Computed values

| Formula | Symmetry | System | Theory | Remark | Highest-frequency Γ mode without LO–TO splitting [cm^-1] |
|---|---|---|---|---|---|
| half-Heusler TaCoSn | - | - | PET-OMAD-S (machine-learned potential) | without LO-TO splitting | 257 |
| Na3BrF2 | P-3m1 | - | SOGGA11 | without LO-TO splitting | 284 |
| tetragonal Li₂CdPbO₄ | I4̄2m, no. 121 | - | DFT (PBEsol) | without LO-TO splitting | 541 |
| orthorhombic MoCu₅ | Cmmm, no. 65 | - | DFT (r2SCAN) | without LO-TO splitting | 262 |
| orthorhombic ordered AlP₀.₅Sb₀.₅ | Pmc2₁, no. 26 | at 6 gigapascals | DFT (r2SCAN) | without LO-TO splitting | 469 |
| rhombohedral TaNbCo₃Cu | R3m, no. 160 | +3% isotropic strain within the (0001) plane | HSE12s | without LO-TO splitting | 403 |
| hexagonal SrIrZn | P6̄m2, no. 187 | - | HSEsol | without LO-TO splitting | 236 |
| rhombohedral CoAgCu₃ | R3m, no. 160 | - | DFT (r2SCAN) | without LO-TO splitting | 248 |
| tetragonal LaPdMnGe₂ | I4̄m2, no. 119 | -1% isotropic strain within the (110) plane | SevenNet-0 (machine-learned potential) | without LO-TO splitting | 186 |
| tetragonal MgGeP₂ | I4̄2d, no. 122 | -1% isotropic strain within the (100) plane | HISS+SOC | without LO-TO splitting | 412 |
| cubic MgNbOsGa | F4̄3m, no. 216 | - | PET-MAD-S 1.6+D3(BJ) (machine-learned potential) | without LO-TO splitting | 334 |
| orthorhombic ZrTa₂C₃ | Immm, no. 71 | - | hybrid DFT (HSE06) | without LO-TO splitting | 654 |
| rhombohedral ordered BeS₀.₂Te₀.₈ | R3m, no. 160 | - | DFT (r2SCAN) | without LO-TO splitting | 586 |
| CsCaCO3F | P-6m2 | on the lattice of CsSrCO3F | DFT (r2SCAN) | without LO-TO splitting | 1444 |
| rhombohedral Ni₃C | - | +2% [112̄0] uniaxial strain | hybrid DFT (HSE06) | without LO-TO splitting | 701 |
| tetragonal Rb₂TiCl₄Br₂ | I4/mmm, no. 139 | - | hybrid DFT (HSE06) | without LO-TO splitting | 338 |